Q: What does r²SCAN and HSE06 give for SrCuV2O7 (space group Pnma) (remark: has imaginary modes)?
A: The high-frequency dielectric constant ε∞ is 3.79, the refractive index n is 1.95, the optical anisotropy Δn is 0.126, the R (below Eg) is 0.103, the αe is 16.8 Å³ per formula unit and the highest polar longitudinal optical phonon frequency is 1057 cm^-1.

Q: What does HSE06 give for V2WSe4S2 (space group P3m1)?
A: The high-frequency dielectric constant ε∞ is 13.5, the refractive index n is 3.67, the optical anisotropy Δn is 1.859, the R (below Eg) is 0.327 and the αe is 35.0 Å³ per formula unit.

Q: What does r²SCAN and r²SCAN+rVV10 give for ZnAl2Te4 (space group P-42m)?
A: The high-frequency dielectric constant ε∞ is 7.42, the lattice contribution to the static dielectric constant is 2.44, the refractive index n is 2.72, the optical anisotropy Δn is 0.011, the R (below Eg) is 0.214 and the αe is 34.4 Å³ per formula unit.

Q: What does r²SCAN and HSE06 give for AgNb2O6 (space group P21/c)?
A: The high-frequency dielectric constant ε∞ is 6.59, the lattice contribution to the static dielectric constant is 30.2, the refractive index n is 2.57, the optical anisotropy Δn is 0.334, the R (below Eg) is 0.193 and the αe is 17.4 Å³ per formula unit.

Task: estimate the HSE06 result for brownmillerite-type Sr2Fe2O5 (space group Ima2).
Answer: high-frequency dielectric constant ε∞ 4.36, refractive index n 2.09, optical anisotropy Δn 0.072, R (below Eg) 0.124 and αe 15.4 Å³ per formula unit

Task: estimate the HSE06 result for Ba3InRhO6 (space group R-3c).
Answer: high-frequency dielectric constant ε∞ 4.46, refractive index n 2.11, optical anisotropy Δn 0.170, R (below Eg) 0.128 and αe 22.2 Å³ per formula unit

Q: What does r2SCAN give for SrBON (space group P21/c)?
A: The high-frequency dielectric constant ε∞ is 3.55, the lattice contribution to the static dielectric constant is 6.61, the refractive index n is 1.88, the optical anisotropy Δn is 0.131, the R (below Eg) is 0.094 and the αe is 5.60 Å³ per formula unit.

Q: What does r²SCAN and HSE06 give for InB4O7 (space group Pmn21)?
A: The high-frequency dielectric constant ε∞ is 3.86, the lattice contribution to the static dielectric constant is 11.6, the refractive index n is 1.96, the optical anisotropy Δn is 0.047, the R (below Eg) is 0.106 and the αe is 11.8 Å³ per formula unit.